{"formula": "GaO(OH)", "sg": "P21/c, monoclinic", "xc": "r²SCAN", "calculated energy band gap [eV]": 4.07, "expt.": "GaO(OH) (α, Pnma): optical gap = 5.27 eV (direct allowed transition, sol-gel dip-coated film on quartz, UV-VIS absorption)"}